Compound	Symmetry	System	Method	Result
elpasolite Cs2KGaF6	-	-	TM	cell volume per atom 17.8 Å³ per atom
Rh3ReAs4	Pm	-1% biaxial strain in the (001) plane	HSEsol	calculated energy band gap 0.00 eV